Calculations on a complex of substitutional yttrium on the aluminum site and substitutional lanthanum on the aluminum site in sapphire (Al₂O₃) (charge +2, spin 1, about C1 symmetry, nucleus: O with 3 Al at 1.86 to 1.92 Å, 1 O at 2.11 Å and 1 La at 2.24 Å, 2.11 Å from the atom with the most spin) with HSE06 yield a principal component of A(¹⁷O) with the smallest absolute value of -7.78 MHz, an oxygen-17 hyperfine interaction tensor eigenvalue with the middle absolute value of -8.07 MHz, a ¹⁷O principal hyperfine coupling constant (largest in magnitude) of -89.8 MHz and a core spin-polarisation contribution to A_iso(¹⁷O) of 22.9 MHz.

Calculations on a complex of substitutional strontium on the lanthanum site and substitutional fluorine on the oxygen site in hexagonal La₂O₃ (space group P-3m1, trigonal) (charge +1, spin 1/2, on the O site with 6 La at a mean 2.73 Å, about C1 symmetry, nucleus: O with 5 La at 2.79 to 2.83 Å, 1 Sr at 2.83 Å and 6 O at 2.98 to 3.19 Å, with the most spin) with HSE06 (remark: a lower, rearranged state exists) yield a principal component of A(¹⁷O) with the smallest absolute value of 85.8 MHz, an oxygen-17 hyperfine interaction tensor eigenvalue with the middle absolute value of 86.3 MHz, a ¹⁷O principal hyperfine coupling constant (largest in magnitude) of -280 MHz and a core spin-polarisation contribution to A_iso(¹⁷O) of 105 MHz.

Calculations on a complex of substitutional tungsten on the hafnium site and substitutional scandium on the hafnium site in baddeleyite-type HfO₂ (charge -1, spin 1, about C1 symmetry, nucleus: O with 3 Hf at 2.13 to 2.26 Å and 1 W at 2.16 Å, 2.16 Å from the atom with the most spin) with HSE06 yield a principal component of A(¹⁷O) with the smallest absolute value of 0.66 MHz, an oxygen-17 hyperfine interaction tensor eigenvalue with the middle absolute value of 3.97 MHz, a ¹⁷O principal hyperfine coupling constant (largest in magnitude) of -5.13 MHz and a core spin-polarisation contribution to A_iso(¹⁷O) of 1.11 MHz.

With HSE06, we obtain for substitutional vanadium on the zirconium site in monoclinic ZrO₂ (space group P2₁/c, monoclinic) (charge 0, spin 1/2, about C1 symmetry, nucleus: O with 3 Zr at 2.07 to 2.17 Å, 2.69 Å from the atom with the most spin) a principal component of A(¹⁷O) with the smallest absolute value of -3.59 MHz, an oxygen-17 hyperfine interaction tensor eigenvalue with the middle absolute value of -3.75 MHz, a ¹⁷O principal hyperfine coupling constant (largest in magnitude) of -7.67 MHz and a core spin-polarisation contribution to A_iso(¹⁷O) of 0.59 MHz.

Calculations on substitutional titanium on the hafnium site in tetragonal HfSiO₄ (space group I4₁/amd, tetragonal) (charge +1, spin 1/2, about C1 symmetry, nucleus: O with 1 Si at 1.61 Å, 1 Hf at 2.21 Å and 1 Ti at 2.23 Å, 2.5 Å from the atom with the most spin) with HSE06 yield a principal component of A(¹⁷O) with the smallest absolute value of 3.55 MHz, an oxygen-17 hyperfine interaction tensor eigenvalue with the middle absolute value of 3.66 MHz, a ¹⁷O principal hyperfine coupling constant (largest in magnitude) of -23.9 MHz and a core spin-polarisation contribution to A_iso(¹⁷O) of 7.53 MHz.

Calculations on a complex of substitutional phosphorus on the germanium site and substitutional aluminum on the germanium site in quartz-type GeO₂ (charge +1, spin 1/2, about C1 symmetry, nucleus: O with 1 Al at 1.69 Å and 1 Ge at 1.72 Å, 2.73 Å from the atom with the most spin) with HSE06 (remark: HSE06, which gave the structure, may spread the hole too far) yield a principal component of A(¹⁷O) with the smallest absolute value of 6.82 MHz, an oxygen-17 hyperfine interaction tensor eigenvalue with the middle absolute value of 6.98 MHz, a ¹⁷O principal hyperfine coupling constant (largest in magnitude) of -22.6 MHz and a core spin-polarisation contribution to A_iso(¹⁷O) of 8.23 MHz.

Calculations on Fe on Ga's site next to S on O's site in beta-Ga2O3 (space group C2/m) (charge +2, spin 5/2, on the O site with 3 Ga at a mean 1.91 Å and the Ga site with 6 O at a mean 2.00 Å, about C1 symmetry, nucleus: O with 2 Ga at 1.84 to 1.96 Å and 1 Fe at 1.94 Å, 1.94 Å from the atom with the most spin) with HSE06 yield a principal component of A(¹⁷O) with the smallest absolute value of -9.96 MHz, an oxygen-17 hyperfine interaction tensor eigenvalue with the middle absolute value of -13.0 MHz, a ¹⁷O principal hyperfine coupling constant (largest in magnitude) of -18.9 MHz and a core spin-polarisation contribution to A_iso(¹⁷O) of 3.85 MHz.

Calculations on a complex of substitutional lithium on the magnesium site and substitutional gallium on the magnesium site in magnesium oxide MgO (charge +1, spin 1/2, about Cs symmetry, nucleus: O with 6 Mg at 2.07 to 2.13 Å, 2.94 Å from the atom with the most spin, mean of 2 alike) with HSE06 (remark: HSE06, which gave the structure, may spread the hole too far) yield a principal component of A(¹⁷O) with the smallest absolute value of 3.49 MHz, an oxygen-17 hyperfine interaction tensor eigenvalue with the middle absolute value of 3.53 MHz, a ¹⁷O principal hyperfine coupling constant (largest in magnitude) of -11.5 MHz and a core spin-polarisation contribution to A_iso(¹⁷O) of 4.02 MHz.

With HSE06, we obtain for Cu on Zn's site next to S on O's site in wurtzite ZnO (space group P63mc) (charge +1, spin 1, about Cs symmetry, nucleus: O with 1 Cu at 1.90 Å and 3 Zn at 2.02 to 2.03 Å, 1.9 Å from the atom with the most spin) a principal component of A(¹⁷O) with the smallest absolute value of -5.50 MHz, an oxygen-17 hyperfine interaction tensor eigenvalue with the middle absolute value of -9.68 MHz, a ¹⁷O principal hyperfine coupling constant (largest in magnitude) of -64.9 MHz and a core spin-polarisation contribution to A_iso(¹⁷O) of 17.7 MHz.

With HSE06, we obtain for a complex of substitutional tungsten on the hafnium site and substitutional scandium on the hafnium site in ordered Hf₀.₅Zr₀.₅O₂ (space group Pc, monoclinic) (polar orthorhombic phase, Hf and Zr in alternate (001) planes, charge 0, spin 1/2, about C1 symmetry, nucleus: O with 1 W at 2.06 Å, 2 Zr at 2.17 to 2.30 Å and 1 Hf at 2.28 Å, 2.06 Å from the atom with the most spin) a principal component of A(¹⁷O) with the smallest absolute value of 4.65 MHz, an oxygen-17 hyperfine interaction tensor eigenvalue with the middle absolute value of 6.10 MHz, a ¹⁷O principal hyperfine coupling constant (largest in magnitude) of -9.38 MHz and a core spin-polarisation contribution to A_iso(¹⁷O) of 2.20 MHz.